Simulation summary

compound; space group; system; method; remark; result; measured
CaCuLaTe3; P21/m, #11; (001) surface, 9.6 Å slab; HSEsol; -; ionisation energy 5.19 eV; -
Ca6YSe8; Fm-3m; -; DFT-r2SCAN; -; average DOS within approximately ±0.4 eV of the Fermi level 0.400 states/eV per atom; -
Pb4S2Sn3Te5; P1, #1; Li-on-Sn substitution (next to 3 S and 3 Te), 1 of 6 replaced; BLYP; doubtful: it includes the strain energy of another functional's geometry; substitution energy -0.97 eV; -
Al5AsSeTe3; Imm2, #44; -; DFT-PBEsol; -; mean nearest-neighbour (NN) distance of tellurium for a coordination number of 6 2.862 angstrom; -
Sc2Mn3Ge; P63/mmc; -; DFT-PBEsol; -; "stiffness matrix element C33 306.6 GPa; stiffness matrix element C44 77.77 GPa; isotropic Poisson ratio (VRH) 0.303; longitudinal wave speed c_L in a polycrystal 6.389 km/s; transverse sound velocity v_t of the polycrystalline aggregate 3.397 km/s; elastic-constant Debye temperature T_D 469.0 K"; -
Pt3Yb; Pm-3m, #221; (111) surface, 4.7 Å slab; SOGGA; doubtful: it includes the strain energy of another functional's geometry; E_surf 1.69 J/m2; -
Al2Ir3Mn; P-3m1, #164; -; PBEsol+DMFT; -; "maximum dynamically screened moment of a d shell in the paramagnetic state 3.709 μ_B; largest instantaneous d-shell moment m_inst 3.850 μ_B"; -
AgGaSeTe; I212121, #24; -; DFT-HSE06; doubtful: it includes the strain energy of another functional's geometry; mixing enthalpy with respect to P-4m2 AgGaTe2 and P-4m2 AgGaSe2 8.049 meV per atom; -
Lu2TlF7; Cmmm; (100) surface, 3.4 Å film; HISS; -; calculated smallest valence-to-conduction band gap at the same k-point 7.348 eV; -
ordered Mg0.4Zn0.6S0.2Se0.8; R3m, #160; neutral Se vacancy defect (next to 4 Mg), supercell size: 40 atoms; DFT-r2SCAN; -; "mean radial shift ⟨Δr⟩ of the defect's first neighbours (negative if inward) -0.267 angstrom; greatest distance moved by any host atom 0.292 angstrom"; -
MgN6; Fddd, #70; -; DFT-PBEsol; doubtful: it relaxed to a cell whose proportions differ from the given one's by over 8%; static k value 4.2; -
YZn2Ga2; I4/mmm; (100) surface, 12.1 Å film; vdW-DF3-opt2; -; average DOS within approximately ±0.2 eV of the Fermi level 0.379 states/eV per atom; -
AgMgPdPt; Pmmm, #47; neutral Pd-on-Mg antisite, 32 atoms per supercell, pure elements as reference; r2SCAN+D3(BJ); -; energy of formation 1.88 eV; -
ScAlGa2Nb4O16; P1; -; DFT-PBEsol; -; electron effective mass m* 1.85 m_e; -
AlCoRuTa; F-43m, #216; Ni-on-Co substitution, 1 of 8 replaced; DFT-PBEsol; -; substitution energy 0.18 eV; -
L12 FePd3; Pm-3m; -; DFT-r2SCAN; -; "average DOS within approximately ±0.4 eV of the Fermi level 0.716 states/eV per atom; spin polarization near E_F -44.44 %; largest local magnetic moment (spin contribution) 3.577 μ_B"; ordered moment 2.73 μB (Cu3Au type, for Fe, 300 K, neutron diffraction and magnetization)